{"compound": "the reaction Me-amd* + H2O* → HMe-amd* + OH* on Ru(0001)", "system": "HMe-amd: N,N'-dimethylacetamidine, Me-amd: N,N'-dimethylacetamidinate", "method": "rev-vdW-DF2", "remark": "not checked against measurements", "reaction energy relative to isolated adsorbed species, without coadsorbate interactions [eV]": -0.18}